DFT results

Q: What does r2SCAN give for Ga2SiO4F2 in Pnma?
A: The one-dimensional rms displacement of Ga atoms at 0 K is 0.035 angstrom, the one-dimensional rms displacement of Si atoms at 0 K is 0.038 angstrom, the one-dimensional rms displacement of O atoms at 0 K is 0.050 angstrom and the one-dimensional rms displacement of F atoms at 0 K is 0.058 angstrom.

Q: What does r²SCAN + SOC give for p-type transport in trigonal BaCu2SnS4 in P3_121, trigonal (remark: The undoped crystal's own electrons and holes change the coefficient by 10 μV/K or more up to 10¹⁹ per cm³ at 900 K, and the second set's often at heavier doping and lower temperature too. Those values, of which some even have their sign reversed, hang on the gap, and on giving electrons and holes the same relaxation time. r2SCAN usually makes a gap too narrow. HSE06 gives these bands a gap of 1.60 eV)?
A: The maximum PF/τ at 300 K is 4.7 ×10¹⁰ W/(m K² s), the maximum PF/τ at 600 K is 12 ×10¹⁰ W/(m K² s) and the maximum PF/τ at 900 K is 17 ×10¹⁰ W/(m K² s).